First-principles data

At the RPBE//r2SCAN+rVV10 level, the reaction AcOH → C2H3O2* + H* (by C-H scission; AcOH = acetic acid) on bare molybdenum(110) (1.12 nm² cell) (remark: r2SCAN+rVV10 missed its lab check on barriers; the adsorbed molecule has a nearly broken bond) shows an activation energy from the adsorbed state of 0.81 eV.
At the scalar-relativistic MP2 level, an isolated pair of neutral Fe and Pb atoms (lowest electronic state found, relative to the separate atoms) (remark: not checked against measurements) shows an interatomic potential energy U(r) at r = 0.8 Å of 475.8 eV and an interatomic potential energy U(r) at r = 0.9 Å of 296.1 eV.